Simulation summary

r2SCAN meta-GGA gives P at the Σ17 (530)[001] symmetric tilt grain boundary in bcc Mo (substituting on the most compressed Mo site, one solute atom per 0.87 nm²) (remark: this method missed its lab check) an E_seg relative to a substitutional site in bulk Mo (negative if bound) of -1.28 eV.